Calculations on SnSi5 (space group Imm2) with DFT (PBEsol) yield an incompressibility of 82 GPa.